Simulation summary

Calculations on BaTm2O4 (Pnma) with DD-RSH-CAM (remark: 4f levels left out) yield a calculated difference between the lowest direct and fundamental band gaps (E_dir − Eg) in DD-RSH-CAM of 0.00 eV.